## AlKSSe (space group P1, triclinic)
TM results
remark: doubtful: it includes the strain energy of another functional's geometry
energy relative to the C2 order: -2.045 meV/atom

## La4P2SbSe (space group P2/m, monoclinic), constrained to the La4AsP2Se lattice
HSE results
calculated band gap: 0.0 eV

## Br2O2Te (space group P4/mmm, tetragonal)
rev-vdW-DF2 results
density of states within about 0.2 eV of the Fermi level: 0.681 states/eV per atom

## O8Ta3Zn2 (space group C2/m, monoclinic)
GGA-PBEsol results
volume: 12 Å³/atom

## AgCuSe6 (space group C2/m, monoclinic), -1% (100) biaxial strain
r2SCAN+rVV10 results
density of states within about 0.2 eV of the Fermi level: 0.341 states/eV per atom
energy relative to the unstrained cell: 0.857 meV/atom
mean in-plane stress, positive in tension: -0.515 GPa

## AlInTe4Zn (space group I-4, tetragonal)
AM05 results
calculated smallest direct gap: 1.182 eV

## Pt3AgIn2 (space group P4/mmm)
optB88-vdW results
remark: doubtful: it includes the strain energy of another functional's geometry
energy of formation: -0.2 eV/atom

## cesium bismuth telluride (CsBi4Te6) (space group C2/m, monoclinic)
HSE results
shortest distance from Bi to its first shell of neighbours: 2.965 Å
longest distance from Bi to its first shell of neighbours: 3.565 Å

## Ta4RuFe3 (space group P4/mmm)
GGA-PBEsol results
net moment: 0.4 μB/atom

## H4V (space group C2/c, monoclinic), constrained to the SnH4 lattice
PBEsol+SOC results
density of states within about 0.2 eV of the Fermi level: 0.979 states/eV per atom
largest spin moment on one atom: 1.052 μB
largest orbital moment on one atom, in size: 0.021 μB

## Ba3O6PbSr2 (space group C2, monoclinic)
rMS-RPBEl results
remark: doubtful
hole mass (harmonic mean over directions): 1.094 m_e

## C28H10F8Te4 (space group P21/c, monoclinic)
HSE06+D3 results
volume: 13 Å³/atom

## Zr10NbW (space group P-1)
optB88-vdW results
remark: doubtful: it includes the strain energy of another functional's geometry
energy of formation: 0.0 eV/atom

## Hf2S6Se4Sn3 (space group P3m1, trigonal), pressure: 3 GPa
r2SCAN+rVV10 results
calculated smallest direct gap: 1.482 eV

## CdFO2Sb (space group P21/m, monoclinic), -2% axial strain in the [010] direction
r2SCAN+D3(BJ) results
hole mass (harmonic mean over directions): 0.831 m_e
energy relative to the unstrained cell: 1.988 meV/atom
uniaxial stress, positive in tension: -2.092 GPa

## CoPd5Si3 (space group I-4m2, tetragonal)
PET-OMat-S (machine-learned potential) results
lowest optical phonon at the zone centre (negative if imaginary): 80.89 cm⁻¹

## Co3Hf2Zr (space group P4/mmm, tetragonal)
r²SCAN results
remark: doubtful
lowest optical phonon at the zone centre (negative if imaginary): 74.41 cm⁻¹

## PdNb2O6 (space group C2/m)
HSE results
density: 5.677 g/cm³
mean distance to the nearest neighbour: 1.861 Å
lattice constant a: 9.869 Å
lattice constant b: 3.821 Å
lattice constant c: 6.534 Å
β of the conventional cell: 112.9 °

## SeSnTe (space group P3m1, trigonal)
rev-vdW-DF2 results
energy of formation: -0.2 eV/atom

## LaMg2O6Ta (space group R-3, rhombohedral), +2% axial strain in the [11-20] direction
HSE results
remark: doubtful
hole mass (harmonic mean over directions): 2.485 m_e

## Br4C4S3 (space group P-1, triclinic)
rVV10 results
remark: doubtful
mean electron mass: 1.42 m_e

## Ag6AlCo (space group P4/mmm, tetragonal)
GGA-PBEsol results
density: 9.723 g/cm³
mean distance to the nearest neighbour: 2.788 Å
lattice constant a: 3.985 Å
lattice constant c: 7.887 Å
mean distance from the Ag site to its 12 nearest neighbours: 2.808 Å

## CdCu2Pt4Sc8Zn (space group P2/m, monoclinic), -1.6% (001) biaxial strain
r2SCAN+SOC results
calculated band gap: 0.0 eV

## CoMo3Ru4 (space group Cmm2, orthorhombic)
MACE-MPA-0 (machine-learned potential) results
volume: 14 Å³/atom